Computed values

crystal  space group  case  theory  work function Φ [eV]
NiPd3Sb8  R-3  (0001)-oriented surface, film 7.4 angstroms in thickness  GGA-PBEsol  4.3
SnIr2LaSb  P4/nmm  (100)-oriented surface, film 8.8 angstroms in thickness  DFT-LDA  4.3